| formula | case | theory | remark | result |
|---|---|---|---|---|
| bare W(110) | reaction SiMe3(NHSiMe3) → C6H18NSi2* + H* (by C-H scission; SiMe3(NHSiMe3) = hexamethyldisilazane), 1.13 nm² cell | RPBE//r²SCAN+rVV10 | not checked against measurements | final-state energy with products adsorbed, relative to reactants at infinite separation 0.06 eV |
| bare Ru(0001) | reaction SiH(NMe2)3 → Si(NMe2)3* + H* (SiH(NMe2)3 = tris(dimethylamino)silane) at a full inhibitor layer of aniline (bound by aniline → C6H6N* + ½ H2; 1.9 per nm²), 1.57 nm² cell | optB88-vdW//r²SCAN+rVV10 | not checked against measurements | final-state energy with products adsorbed, relative to reactants at infinite separation -0.88 eV |
| reaction Ti(CH3CH(CH3)O)3(NH2)* → Ti(CH3CH(CH3)O)3* + NH2* on N/Ti-terminated TiN(100) | - | RPBE//rev-vdW-DF2 | this method puts whole depositions too far uphill | ΔE of reaction with adsorbates at infinite separation 0.77 eV |
| amorphous Si3N4 with 4.3 NH2 and 4.3 NH per nm² | reaction APTES → SiC9H23NO3* (in which the surface's N-Si bond parts; APTES = (3-aminopropyl)triethoxysilane), 1.16 nm² cell | HSE06-D3(BJ)//r²SCAN+rVV10 | not checked against measurements; its edge-sharing tetrahedra may be unusually reactive; one patch of a glass that a learned potential made; other bonds change too; the slab has a lower form | energy of the adsorbed products relative to the separated reactants, with surface annealing -1.64 eV |
| reaction Rh(CH3CH(CH2)CH3)F2* → Rh(CH3CH(CH2)CH3)F* + F* on Al/Rh-terminated RhAl(110) | - | optB88-vdW//rev-vdW-DF2 | this method puts whole depositions too far uphill | ΔE of reaction with adsorbates at infinite separation -0.14 eV |
| H-terminated Si(111) with one H per top-layer Si atom | etch step (*Si)SiH2Cl → *SiH + SiHCl(g) (SiHCl leaving), periodic surface cell, 1.15 nm² in area | RPBE//r²SCAN+rVV10 | r2SCAN+rVV10 missed its lab check on desorption | ΔE_rxn including desorption of the products 1.81 eV |
| SiClI3* dissociation to SiClI2* + I* on the NiSi(111) surface exposing both Ni and Si | - | RPBE//rev-vdW-DF2 | not checked against measurements | ΔE of reaction with adsorbates at infinite separation -1.56 eV |
| methylated a-SiO2 representing SiOCH, with surface densities of 2.8 nm⁻² for Si-CH3 and 1.4 nm⁻² for OH | reaction O-H* + Ru(EtCp)(dmpd) → O-Ru(EtCp)* + Hdmpd (Ru(EtCp)(dmpd) = (2,4-dimethylpentadienyl)(ethylcyclopentadienyl)ruthenium) at a full inhibitor layer of butylphosphonic acid (bound by BuPO3H2 + OH* → PC4H10O3* + H2O; 0.7 per nm²), 1.45 nm² of surface per supercell | optB88-vdW//r²SCAN+rVV10 | not checked against measurements; one patch of a glass that a learned potential made; the slab may have a lower form | final-state energy with products adsorbed, relative to reactants at infinite separation -0.03 eV; E(separated products) − E(separated reactants) 1.38 eV |
| a-Si:H with C_H = 10 at.% (simulation cell: H12Si108) | reaction Si-H + HF → Si-F + H2 of one molecule with one Si-H bond, at one 1.49 Å bond picked for a low transition state, with the attacked Si bonded to H at 1.49, H at 1.49, Si at 2.30 and Si at 2.30 Å, and the leaving H to Si at 1.49 Å, the 2nd of 2 such | r²SCAN+rVV10 | this method missed its lab check on reaction energies; a learned potential made the glass; some cells of the glass have a lower form | reaction energy E_rxn (w.r.t. the isolated molecule and bare glass, by-product outgassed, negative if downhill) -1.03 eV |
| Mo(NO)_ads → Mo_ads + NO_ads on molybdenum (111) | - | r²SCAN+rVV10//rev-vdW-DF2 | this method puts whole depositions too far uphill | ΔE of reaction with adsorbates at infinite separation -0.15 eV |
| elementary step RuF5* + AlCl2* → RuF4* + AlCl2F* on Al-terminated RuAl(100) | - | RPBE//rev-vdW-DF2 | this method puts whole depositions too far uphill | ΔE of reaction with adsorbates at infinite separation -2.48 eV |
| MoBr4* → MoBr3* + Br* on the Mo/Si-terminated (110) surface of tetragonal MoSi2 | - | rev-vdW-DF2 | this method puts whole depositions too far uphill | ΔE of reaction with adsorbates at infinite separation 0.37 eV |
| the reaction HfHCl* → HfCl* + H* on Hf/N-terminated HfN(100) | - | RPBE//rev-vdW-DF2 | this method puts whole depositions too far uphill; the program warned about an electronic state | ΔE of reaction with adsorbates at infinite separation 0.88 eV |
| reaction Co(EtCp)* → Co(cyclo[C(CHCH3)CHCHCHCH])* + H* on Si-terminated CoSi2(111) | - | RPBE//rev-vdW-DF2 | this method puts whole depositions too far uphill | ΔE of reaction with adsorbates at infinite separation 0.30 eV |
| surface reaction cyclo[CH(O)CHCHCHCH](a) → CHCHCHCHCHO(a) on the Ni(111) facet | - | RPBE//rev-vdW-DF2 | not checked against measurements | ΔE of reaction with adsorbates at infinite separation -0.14 eV |
| SiH3F* → SiH3* + F* on Ru/Si-terminated RuSi(110) with the CsCl structure | - | RPBE//rev-vdW-DF2 | not checked against measurements | ΔE of reaction with adsorbates at infinite separation 0.56 eV |
| Ni(CO)3(a) → Ni(CO)2(a) + CO(a), NiAl(110), Al/Ni termination | - | rev-vdW-DF2 | this method puts whole depositions too far uphill | ΔE of reaction with adsorbates at infinite separation -0.02 eV |
| SiCl4* → SiCl3* + Cl* on Si-terminated HfSi(210) (b < c < a) | - | RPBE//rev-vdW-DF2 | not checked against measurements | ΔE of reaction with adsorbates at infinite separation -1.84 eV |
| amorphous SiOCN with 11% H (modelled as Si40O40N18C10H14) | reaction Si-N + NH3 → Si-NH2 + H-N of one molecule with one Si-N bond, mean over 3 typical bonds | PBE0-D3(BJ) on r²SCAN+rVV10 geometries | the same calculation in r2SCAN+rVV10 missed its lab check on reaction energies; the glass is a bond-switching model; at some sites the attacked bond doesn't fully break | ΔEr with respect to the isolated gas molecule and the empty glass host (exothermic if < 0) 1.38 eV |
| glassy phosphosilicate network of composition Si32P4O74 with 0.125 P atoms per Si | reaction Si-O + H2O → Si-OH + H-O of one molecule with one Si-O bond, at a typical Si–O–Si linkage of 137°, breaking bond 1.62 Å, target Si bonded to 4 O, leaving O to 2 Si | rev-vdW-DF2 on r²SCAN+rVV10 geometries | the same calculation in r2SCAN+rVV10 missed its lab check on reaction energies; the glass is a bond-switching model; includes a lasting rearrangement of the glass | ΔEr with respect to the isolated gas molecule and the empty glass host (exothermic if < 0) 0.14 eV |
| SiBr3Cl* → SiBr2Cl* + Br* on Si-terminated TiSi(210) (b < c < a) | - | RPBE//rev-vdW-DF2 | not checked against measurements | ΔE of reaction with adsorbates at infinite separation -1.50 eV |
| formation of SiI2CH3* and an adsorbed iodine atom from SiI3CH3* on silicon-terminated C49-type TiSi2(021) (Miller indices for a < c < b) | - | rev-vdW-DF2 | not checked against measurements | ΔE of reaction with adsorbates at infinite separation -1.45 eV |
| SiClCH3(a) → SiCH3(a) + Cl(a) on the Si-terminated (10-12) face of NbSi2 | - | rev-vdW-DF2 | not checked against measurements | ΔE of reaction with adsorbates at infinite separation -0.88 eV |
| (0001) surface of wurtzite CoO bearing 5.7 bridging OH groups per square nanometre, representing cobalt native oxide | reaction O-H* + SiMe3(NMe2) → O-SiMe3* + HNMe2 (SiMe3(NMe2) = (dimethylamino)trimethylsilane), 1.40 nm² of surface per supercell | rev-vdW-DF2//r²SCAN+rVV10 | not checked against measurements; this method nearly closes the oxide's gap | final-state energy with products adsorbed, relative to reactants at infinite separation -0.99 eV; E(separated products) − E(separated reactants) -0.68 eV; desorption energy of the gaseous by-product 0.31 eV |